formula	symmetry	case	method	remark	result
otherwise H-terminated Si(110)	-	reaction In(CH3)3(g) → In(CH3)2* + CH3* (dissociative adsorption) at two bonded surface atoms (bare Si and bare Si), 1.25 nm² cell	HSE06-D3(BJ)//r2SCAN+rVV10 with a CCSD(T) cluster correction	not checked against measurements	adsorption energy of the reactant before it reacts (negative values mean binding) -0.83 eV; energy change on going from the separated reactants to the product -3.30 eV
bond scission in CH₃CCHCCH₃* forming CH₃CCHCCH₂* + H* on Al-terminated θ-CuAl₂(001) after preadsorption of 10.9 O atoms nm⁻²	-	1.46 nm² cell	optB88-vdW//rev-vdW-DF2	the same calculation in rev-vdW-DF2 missed its lab check on clean surfaces' barriers; the layer has a lower arrangement that the search missed; the barrier may be too high, as the path starts above the reactants' lowest state; the surface itself rearranges; the layer rearranges into a higher form than its reference, and a lower one may exist; may include a further rebuilding of the surface	ΔΔE_TS (covered − clean, each vs. gas phase) 1.25 eV
aqueous Si-N bond scission in SiF₃-NHSiH₃ (a cluster representing silicon nitride) by HF in the presence of H₃O⁺	-	3 further explicit waters, etchant at 1 mol/L, its parts already together, associative path	ωB97M-V/C-PCM//B3LYP-D4	this method missed its lab check; no saddle was found, so a constrained structure stands in for it	free energy of the third transition state (Si-N bond breaking) with respect to the isolated reactants at 25 °C 6.4 kJ/mol
cubic OsAl	Pm3̄m	random vacancies on the Os sublattice, 6.1 per 100 lattice sites, or 12% of the Os sites	DFT (PBEsol)	-	typical nearest-neighbor distance d(Os–Os) 2.93 angstrom; typical nearest-neighbor distance from Os to Al 2.56 angstrom; typical nearest-neighbor distance d(Al–Al) 2.90 angstrom
O vacancy near the interfaces of Hf₀.₅Zr₀.₅O₂ over SiO₂ on Si(001)	-	0.8 Å into the amorphous SiO2 from interface 3, the second interface of SiO2 with Hf0.5Zr0.5O2, at a site bonded to 1 Hf + 1 Si + 1 Zr, Fermi level at the VBM of Si, against O2 molecules	HISS	one site in one model; not converged with the cell's size; not checked against measurements	ΔEf, charge state +2 5.51 eV
AlH(CH₃) adsorbed on RhAl(110) exposing both Al and Rh atoms	-	-	rev-vdW-DF2	a bond is so stretched that an adsorbate may be little more than its pieces	shortest Al–Rh bond length between adsorbate and surface 2.41 angstrom; shortest Al(adsorbate)–Al(surface) bond length 2.94 angstrom; shortest H–Rh bond length between adsorbate and surface 1.64 angstrom; length of the Al–C bond in the adsorbed state 1.95 angstrom; length of the C–H bond in the adsorbed state 1.10 angstrom
the transition state of the gas-phase ligand exchange Ru(C2H5)Cp(CO)2 + AlI3 → RuCpI(CO)2 + Al(C2H5)I2	-	singlet path	ωB97X-D3(BJ)	-	imaginary frequency magnitude 119 cm^-1; sum of Hirshfeld atomic charges Σq over the fragment from reactant 1 0.40 e
gas-phase reaction ZrH4 + H2O → ZrH3(OH) + H2	-	-	CCSD(T)//PBE0-D3(BJ)	not checked against measurements; the reactants first form a complex; the barrier from the reactants' complex may be much higher	ΔH^‡ at 298 K for one step, referenced to isolated reactants -52.7 kJ/mol
product-complex minimum on the gas-phase potential energy surface for MoF₆ + Si(NH₂)₄ → Mo(NH₂)F₅ + SiF(NH₂)₃	-	singlet; second reactant: a molecular model of an amino group; surface modeled: silicon nitride	r2SCAN-D4//ωB97X-D3(BJ)	not checked against measurements	relative enthalpy ΔH at 298 K (isolated reactants taken as zero) -102.8 kJ/mol
S phase (Al₂CuMg)	-	-	RPBE	not checked against measurements	SF, summed over both spins 24.7 Å⁻²; Fermi velocity averaged over the Fermi surface 10.3 ×10⁵ m/s; Fermi-level DOS per atom 0.281 states/(eV atom)
aqueous cleavage of the Ge-Ge bond of Ge(GeH3)(OH)2-GeH3 (a cluster model of germanium) by HF with H3O⁺	-	3 further explicit waters, etchant at 1 mol/L, its parts already together, associative path	ωB97M-V/C-PCM//B3LYP-D4	this method missed its lab check; in ωB97M-V/SMD it lies below a neighboring minimum, so is no barrier from that side	ΔG(separated reactants → TS3) at 25 °C with 2 H transfers in TS3 148.5 kJ/mol
dissociative electron ionisation of an isolated CFCl₂Br molecule giving neutral CFClBr, Cl⁺ and 2 outgoing electrons	-	-	ωB97M-V//ωB97X-D3(BJ)	-	0 K thermochemical threshold energy 16.22 eV
MgO	-	phosphorus at an interstitial site (Pᵢ), charge +3, no free-carrier scattering, 1e20 defects/cm³	HSE06 (partly with r2SCAN force constants) + T-matrix and Boltzmann transport	the same calculation in r2SCAN missed its lab check on dopants that give free carriers; the defect's scattering is probably a little low	phonon thermal conductivity degradation (T = 300 K) 44 %; additional thermal resistivity at 300 K 14 m K/kW
gas-phase reaction MoOCl4 + B(OH)(OSiH3)2 → MoO(OB(OSiH3)2)Cl3 + HCl	-	second reactant: a molecular model of boron's hydroxyl; surface modeled: silica	r2SCAN-D4//ωB97X-D3(BJ)	not checked against measurements	ΔH of reaction at 298 K -5.9 kJ/mol
gaseous Nb(NH2)3⁻	-	quartet, anion of: triamidoniobium	ωB97M-V//ωB97X-D3(BJ)	a ground state's spin is unsure	Eel(doublet) − Eel(quartet) -0.01 eV
reaction SiH₄* + Br* → SiH₃* + HBr* on Si-terminated tetragonal MoSi₂(112)	-	-	harmonic transition-state theory on optB88-vdW//rev-vdW-DF2	the same calculation in rev-vdW-DF2 missed its lab check on barriers	log10 k_fwd (s⁻¹ per site, unit coverages) at 200 °C -3.0; log10 k_fwd (s⁻¹ per site, unit coverages) at 300 °C -0.5; log10 k_fwd (s⁻¹ per site, unit coverages) at 400 °C 1.2; log10(k_rev/s⁻¹) at 300 °C, per site at unit coverages 6.3
amorphous In-Ga-Zn oxide (In:Ga:Zn = 4:2:3)	-	Zn atom (neighbours O at 1.93, 1.98, 1.99 and 2.02 Å; nearest metal Zn at 3.08 Å), defect-free, quenched sample 3	LAK ΔSCF on r2SCAN geometries	not checked against measurements; a learned potential made the glass	Zn 2p core-level binding energy shift relative to the Zn average in the defect-free film -0.36 eV
baddeleyite-type HfO₂	-	nitrogen–nitrogen defect pair (N_O–N_O), charge -1, spin 1/2, on the O site with 4 Hf at a mean 2.20 Å and the O site with 4 Hf at a mean 2.20 Å, about Ci symmetry, nucleus: O with 3 Hf at 2.04 to 2.15 Å, 2.97 Å from the atom with the most spin, mean of 2 alike	DD-PBE0 on HSE06 geometries	this charge is never the stable one	a_iso(¹⁷O) -2.25 MHz; axial component of the ¹⁷O hyperfine tensor, (A∥ − A_iso)/2 -2.14 MHz; ¹⁷O NQCC -0.71 MHz; site spin magnetisation (Voronoi-cell integration) 0.013 electrons
bare Ru(0001)	-	full inhibitor layer of isopropanol (bound by iPrOH → C3H7O* + ½ H2), 1.57 nm² cell, 3.8 molecules per nm²	r2SCAN+rVV10	-	surface work function 3.11 eV
W-segregated Mo(110)/Ru(0001) coincidence interface	-	one solute atom per 1.05 nm², matched at 15:16 surface cells, rotated by 24.7°, Ru strained by 3% and 0.9%	DFT (r2SCAN)	this method missed its lab check; an idealized interface, with no sites tried inside the Ru	solute-induced change in the work of separation per solute atom in the Rice-Wang model, solute on the Mo side after fracture (negative = embrittling) 0.01 eV; change in ideal work of separation per area, solute remaining on the Mo surface 0.00 J/m^2
RuAl(110) (clean surface)	-	O atom (in C6H15O3Si; bonded to C and Si, and to Ru of the surface) of reacted Si(OEt)4 (split into C6H15O3Si (on Al and Ru) and C2H5O (on Al and Ru)), coverage 1.00 per nm²	PBEsol ΔSCF on r2SCAN+rVV10 geometries	not checked against measurements; other products may be lower	core-level O 1s binding-energy shift (relative to O bonded to C and Si in gaseous Si(OEt)4, after adding the adsorbate-free surface's work function) -0.55 eV
polar orthorhombic (Pca21) Hf0.5Zr0.5O2 with Ce on 12.5% of the cation sites	-	stress-free, one quasi-random Hf14Zr14Ce4O64 cell	DFT (PBEsol)	-	mean strain-clamped static permittivity, electronic plus ionic 27.0; clamped static relative permittivity along a (long axis) 23.4; clamped static relative permittivity along b 28.8; static dielectric constant parallel to the polarization axis c at constant strain 28.9
calcium-doped HfO₂ in the polar Pca2_1 phase, Ca on 3.12% of cation sites with compensating V_O on 1.56% of O sites	-	stress-free, one quasi-random Hf31CaO63 cell	DFT (r2SCAN)	not checked against measurements	a-axis length 5.251 angstrom; unit-cell edge b 5.034 angstrom; c-axis lattice constant 5.079 angstrom
a rearranged form of amorphous SiO2 with OH, after adsorbing 5.5 HF per nm²	-	1.45 nm² cell	r2SCAN+rVV10	a rebuilt layer, which a real surface needn't reach; from a provisional projection; one patch of a glass that a learned potential made	⟨ICOHP⟩ of intact Si–O back bonds, before modification, surface Si sites taking up 1 added F -8.83 eV; mean ICOHP per intact Si–O back bond in the modified surface, surface Si carrying 1 added F -9.17 eV